{"compound": "MgIn2GeN4", "space_group": "I-42m", "system": "B at an interstitial site (B_i)", "method": "r2SCAN", "volume that one added B atom takes up [Å³]": 19.8, "change of the cell's net moment with one B atom added [μB]": 0.00}
{"compound": "zircon (ZrSiO4)", "system": "B at an interstitial site (B_i)", "method": "r2SCAN", "volume that one added B atom takes up [Å³]": 10.9, "change of the cell's net moment with one B atom added [μB]": 1}